Simulation summary

Q: What does rev-vdW-DF2//r²SCAN+rVV10 give for the reaction O-H* + Ru(EtCp)2 → O-Ru(EtCp)* + EtCpH (Ru(EtCp)2 = bis(ethylcyclopentadienyl)ruthenium) at a full inhibitor layer of (diethylamino)trimethylsilane (bound by SiMe3(NEt2) + H* → SiC3H9* + C4H11N; 0.7 per nm²) on methylated amorphous SiO$_2$ as a model for SiOCH, with 2.8 Si–CH$_3$ nm⁻² and 1.4 OH nm⁻² (slab cell with a surface area of 1.45 nm²) (remark: not checked against measurements; one patch of a glass that a learned potential made; the slab may have a lower form)?
A: The energy of the transition state with respect to the separated reactants is 1.83 eV, the reaction barrier from the adsorbed state is 2.55 eV, the transition-state energy difference between the inhibited and uninhibited surfaces (inhibited − uninhibited, each at its best site) is 0.63 eV, the E(adsorbed products) − E(separated reactants) is 1.00 eV and the energy of the separated products relative to the separated reactants is 2.39 eV.